First-principles data

[r2SCAN] Hg3ZnS4 (space group P-43m), neutral S interstitial, 32-atom cell: maximum change in position of a host atom = 1.208 angstrom
[r2SCAN] CrRh5 (space group P-62m), (10-10) slab, 8.0 Å slab: γ_surf = 2.84 J/m²
[r2SCAN] YGa3 (space group R-3m), Cd at the Ga position (Cd_Ga) (12-fold site), on 1 of 36 sublattice sites: unit cell dimension a = 6.268 angstrom, c-axis lattice parameter = 20.36 angstrom, average bond length at the dopant site (12 nearest neighbors) = 3.026 angstrom, relative change in volume per atom = 0.656 %
[r2SCAN] TiAuAl (space group I4mm), (110) surface, 8.3 Å film: γ_surf = 1.54 J/m²
[r2SCAN] Sr2BiF2 (space group I4/mmm): DOS within ~0.2 eV of E_F = 0.143 states/eV per atom
[PBEsol+DMFT] SrPdSb (space group P-6m2), (11-20) slab, 11.3 Å slab: calculated bandgap energy = 0.00 eV
[PBEsol] TiNb2Ru6Al3 (space group I4/mmm), neutral Ru vacancy (next to 4 Al, 2 Nb and 2 Ti), 24-atom cell: DOS within ~0.4 eV of E_F = 0.379 states/eV per atom
[HSE06] LaAuCu4 (space group F-43m): DOS within ~0.4 eV of E_F = 0.369 states/eV per atom
[HSE06] AgBSe2, Ga at the B position (Ga_B) in a sheet, on 1 of 8 sublattice sites (remark: doubtful): EA = 3.60 eV
[PBEsol] Y2AgGe2 (space group P4/mbm), neutral N at an interstitial site (N_i), cell size N_atoms = 30: DOS within ~0.4 eV of E_F = 0.391 states/eV per atom
[HSE06] Ti3VCN3 (space group R3m), O at the N position (O_N) (site 2 of 3), on 1 of 12 sublattice sites (remark: doubtful: it includes the strain energy of another functional's geometry): substitutional energy = -2.02 eV
[PBEsol] Ba4RhP (space group P-1): mean atomic volume = 45.2 A^3/atom